DFT results

| crystal | space group | case | method | remark | result |
|---|---|---|---|---|---|
| D022-MgAl$_{3}$ | - | - | HSE06 | - | density of states within about 0.2 eV of the Fermi level 0.323 states/eV per atom; mean Fermi velocity 13.79 10⁵ m/s |
| Co$_{4}$HfTaSi$_{4}$ | Cmmm | - | r²SCAN+rVV10 | - | density of states within about 0.2 eV of the Fermi level 0.396 states/eV per atom |
| IrRh$_{7}$ | Fm$\bar{3}$m | - | optB86b-vdW | - | density of states within about 0.2 eV of the Fermi level 1.336 states/eV per atom |
| Mo$_{2}$Al$_{3}$ | Fdd2 | fixed Nb$_{2}$Al$_{3}$ cell | HISS+SOC | - | density of states within about 0.2 eV of the Fermi level 0.429 states/eV per atom |
| FeVF$_{6}$ | Fm$\bar{3}$m | - | PBEsol+SOC | not the ground state; doubtful: the cells may be in different spin or electronic states, so their differences needn't come from the stated change | density of states within about 0.2 eV of the Fermi level 1.545 states/eV per atom |
| PdSnF$_{6}$ | R$\bar{3}$ | under biaxial strain of -0.75% in the (0001) plane | mBEEF | - | density of states within about 0.2 eV of the Fermi level 0.817 states/eV per atom; energy relative to the unstrained cell 0.442 meV/atom; mean in-plane stress, positive in tension -0.098 GPa |
| A15 V$_{3}$Pd | - | - | optPBE-vdW | - | density of states within about 0.2 eV of the Fermi level 1.666 states/eV per atom |
| AuSn$_{2}$ | Pnnm | under biaxial strain of +1.5% in the (010) plane | HSE06 | - | density of states within about 0.2 eV of the Fermi level 0.288 states/eV per atom; mean in-plane stress, positive in tension 1.646 GPa |
| MnCr$_{2}$CuN | P4/mmm | - | PBEsol | - | density of states within about 0.2 eV of the Fermi level 1.151 states/eV per atom; spin polarisation near the Fermi level -7.75 %; largest spin moment on one atom 1.670 μB |
| Sn$_{2}$HfTe$_{6}$ | C2/m | - | HSE06 | - | density of states within about 0.2 eV of the Fermi level 0.546 states/eV per atom |
| ZrCu4Al | F-43m | - | r²SCAN | - | density of states within about 0.2 eV of the Fermi level 0.560 states/eV per atom; Drude plasma energy (mean over directions) 3.946 eV; resistivity times mean free path, ρλ (mean over directions) 13.13 10⁻¹⁶ Ω m² |
| Hf$_{2}$CuNi | Amm2 | - | r²SCAN | - | density of states within about 0.2 eV of the Fermi level 0.894 states/eV per atom; mean Fermi velocity 2.394 10⁵ m/s; Drude plasma energy (mean over directions) 2.841 eV; resistivity times mean free path, ρλ (mean over directions) 17.20 10⁻¹⁶ Ω m² |
| Mg$_{2}$TiZn$_{6}$ | P6/mmm | - | r²SCAN+D3(BJ)-ATM | - | density of states within about 0.2 eV of the Fermi level 0.490 states/eV per atom |
| AgCu2Ti | I-4m2 | - | HSE06 | - | density of states within about 0.2 eV of the Fermi level 0.517 states/eV per atom; mean Fermi velocity 3.984 10⁵ m/s |
| Ir$_{7}$Rh$_{2}$ | P$\bar{3}$1m | - | PBEsol | - | density of states within about 0.2 eV of the Fermi level 0.997 states/eV per atom; shear modulus (Hill average) 230.2 GPa; Young's modulus (Hill average) 571.3 GPa; elastic constant C11 701.5 GPa; elastic constant C12 216.5 GPa; elastic constant C13 186.1 GPa |
| LaAuGa$_{2}$ | R$\bar{3}$m | - | HSE03 | - | density of states within about 0.2 eV of the Fermi level 0.410 states/eV per atom; mean Fermi velocity 6.489 10⁵ m/s |
| dimolybdenum nitride | P6$_{3}$/mmc | - | revTPSS | - | density of states within about 0.2 eV of the Fermi level 0.803 states/eV per atom |
| AgCuSn | I4/mmm | - | PBEsol | - | density of states within about 0.2 eV of the Fermi level 0.322 states/eV per atom; shear modulus (Hill average) 19.59 GPa; Young's modulus (Hill average) 54.75 GPa; elastic constant C11 121.8 GPa; elastic constant C12 53.68 GPa; elastic constant C13 77.70 GPa |
| Sc$_{4}$Sb$_{3}$Se | Pm$\bar{3}$m | - | optB86b-vdW | - | density of states within about 0.2 eV of the Fermi level 0.313 states/eV per atom |
| Sc$_{2}$SiTe | R3m | fixed Sc$_{2}$GeTe cell | MS0 | - | density of states within about 0.2 eV of the Fermi level 0.195 states/eV per atom; mean Fermi velocity 4.288 10⁵ m/s |
| CoAuBi3 | P21/m | +2% biaxial strain in the (001) plane, other dimensions held | PBEsol | - | density of states within about 0.2 eV of the Fermi level 0.609 states/eV per atom; energy relative to the unstrained cell 8.321 meV/atom; mean in-plane stress, positive in tension 2.643 GPa |
| CaAg$_{4}$Sb$_{2}$ | R$\bar{3}$m | - | HSE06 | - | density of states within about 0.2 eV of the Fermi level 0.102 states/eV per atom; shear modulus (Hill average) 17.83 GPa; Young's modulus (Hill average) 48.30 GPa; elastic constant C11 112.5 GPa; elastic constant C12 51.49 GPa; elastic constant C13 27.32 GPa |
| GeSi5C2 | P3m1 | - | HSE06 | - | density of states within about 0.2 eV of the Fermi level 0.131 states/eV per atom |
| La3P2Se | Immm | - | PBEsol | - | density of states within about 0.2 eV of the Fermi level 0.303 states/eV per atom; shear modulus (Hill average) 45.13 GPa; Young's modulus (Hill average) 113.8 GPa; Poisson's ratio (Hill average) 0.260; longitudinal speed of sound in a polycrystal 4.925 km/s; transverse speed of sound in a polycrystal 2.804 km/s |
| Ge$_{2}$SiC | P$\bar{4}$m2 | uniaxial strain ∥ [110]: +0.75% | PBEsol | - | density of states within about 0.2 eV of the Fermi level 0.067 states/eV per atom; energy relative to the unstrained cell 0.397 meV/atom; uniaxial stress, positive in tension 1.102 GPa |
| Ta$_{2}$MoGa | P4/mmm | - | HSEsol | - | density of states within about 0.2 eV of the Fermi level 0.441 states/eV per atom |
| LaCu$_{2}$Ga | R$\bar{3}$m | - | r²SCAN-L | - | density of states within about 0.2 eV of the Fermi level 0.740 states/eV per atom; mean Fermi velocity 3.966 10⁵ m/s |
| Zn$_{4}$NiAu | P4/mmm | fixed Pt$_{4}$NiAu cell | HSE06 | - | density of states within about 0.2 eV of the Fermi level 0.267 states/eV per atom |
| Zr$_{2}$RuCo$_{3}$ | R$\bar{3}$m | - | PBEsol | - | density of states within about 0.2 eV of the Fermi level 1.141 states/eV per atom; shear modulus (Hill average) 90.09 GPa; Young's modulus (Hill average) 237.2 GPa; elastic constant C11 339.1 GPa; elastic constant C12 152.8 GPa; elastic constant C13 149.9 GPa |
| MgRhCuGa | F-43m | on the lattice of MgRhPdGa | optB88-vdW | - | density of states within about 0.2 eV of the Fermi level 0.461 states/eV per atom; mean Fermi velocity 7.141 10⁵ m/s |
| Ba2CrO4 | I4/mmm | - | r²SCAN | - | density of states within about 0.2 eV of the Fermi level 0.495 states/eV per atom; spin polarisation near the Fermi level 100 %; largest spin moment on one atom 1.847 μB |
| Al$_{3}$Co$_{2}$ | P$\bar{3}$m1 | - | PBEsol | - | density of states within about 0.2 eV of the Fermi level 0.784 states/eV per atom; shear modulus (Hill average) 84.94 GPa; Young's modulus (Hill average) 214.3 GPa; elastic constant C11 259.9 GPa; elastic constant C12 106.5 GPa; elastic constant C13 76.42 GPa |